{"compound": "Lu1 O8 Sc1 Ta2", "space_group": "C2", "method": "DFT-PBE", "harmonic mean of the directional hole effective masses [m0]": 2.095, "shear modulus (VRH average) [GPa]": 63.67, "aggregate Young's modulus Y (VRH) [GPa]": 168.3}